lanthanum copper oxysulfide (LaCuOS) (P4/nmm, No. 129), 5 GPa by DFT (r2SCAN) => static ε$_{r}$ 17.6